film of cubic ScSb (100) on cubic GaN (110) / r²SCAN+rVV10 / shortest distance across: 2.14 Å / interface dipole: -0.138 eV
I41/amd Sn(110) on I4/mmm Ba2SnO4(001) / r²SCAN+rVV10 / shortest distance across: 2.28 Å / interface dipole: 3.20 eV
P6322 Ni3N(10-11) on P63mc InN(10-10) / r²SCAN+rVV10 / shortest distance across: 1.85 Å / interface dipole: -0.276 eV
film of cubic Al (100) on tetragonal Cu2CdSiTe4 (001) / r²SCAN+rVV10 / shortest distance across: 2.52 Å / interface dipole: 0.0131 eV
film of tetragonal TaO2 (110) on tetragonal PdSe (100) / r²SCAN+rVV10 / shortest distance across: 2.17 Å / interface dipole: -1.95 eV
film of orthorhombic NiSi (001) on tetragonal CaO2 (001) / r²SCAN+rVV10 / shortest distance across: 1.55 Å / interface dipole: -0.897 eV
film of cubic C (111) on monoclinic Mg3P2O8 (011) / r²SCAN+rVV10 / shortest distance across: 1.42 Å
film of cubic NbN (100) on tetragonal MgGeAs2 (101) / r²SCAN+rVV10 / shortest distance across: 2.13 Å / interface dipole: -0.767 eV
film of cubic PrHg (100) on tetragonal NaMgAs (001) / r²SCAN+rVV10 / shortest distance across: 3.03 Å / interface dipole: 1.63 eV
film of orthorhombic Cu2SnTe3 (010) on cubic Cu3VS4 (110) / r²SCAN+rVV10 / shortest distance across: 2.30 Å / interface dipole: 0.101 eV
Pm-3m LaPb3(110) on F-43m ZnSe(110) / r²SCAN+rVV10 / shortest distance across: 2.79 Å / interface dipole: -1.35 eV
film of orthorhombic ZrGe2 (010) on hexagonal NdGa2 (10-12) / r²SCAN+rVV10 / shortest distance across: 2.61 Å
film of cubic ScAl3 (110) on cubic TlBr (110) / r²SCAN+rVV10 / shortest distance across: 2.89 Å / interface dipole: -0.390 eV
P63/mmc Cr2AlC(0001) on F-43m GaP(111)B / r²SCAN+rVV10 / shortest distance across: 2.28 Å / interface dipole: -0.730 eV
film of cubic LaBi (100) on orthorhombic CaB2O4 (101) / r²SCAN+rVV10 / shortest distance across: 2.38 Å / interface dipole: 0.271 eV
P6422 TaSi2(0001) on P-3m1 PtS2(0001) / r²SCAN+rVV10 / shortest distance across: 2.32 Å / interface dipole: -1.19 eV
R-3m MoB2(10-11) on P21/m Zn3Mo2O9(001) / r²SCAN+rVV10 / shortest distance across: 1.48 Å
film of cubic Cu3Au (100) on cubic HoN (100) / r²SCAN+rVV10 / shortest distance across: 1.91 Å / interface dipole: 1.63 eV
film of TaN (10-10) (P-6m2) on cubic LiZnN (110), lattice match 2 / r²SCAN+rVV10 / shortest distance across: 1.95 Å / interface dipole: 2.29 eV
film of orthorhombic LaRh (010) on cubic Li2S (111) / r²SCAN+rVV10 / shortest distance across: 2.52 Å / interface dipole: 1.13 eV
film of hexagonal Nb4AlC3 (0001) on orthorhombic BiGaO3 (001) / r²SCAN+rVV10 / shortest distance across: 2.09 Å / interface dipole: -0.428 eV
Cmcm ZrSi2(010) on C2/m As2Te3(201) / r²SCAN+rVV10 / shortest distance across: 2.57 Å / interface dipole: -1.16 eV
film of hexagonal TiSe (10-10) on monoclinic ZrO2 (11-1) / r²SCAN+rVV10 / shortest distance across: 1.87 Å / interface dipole: 0.111 eV
P63/mmc Co(0001) on P-3m1 Ge2As2Te5(0001) / r²SCAN+rVV10 / shortest distance across: 2.64 Å / interface dipole: 0.957 eV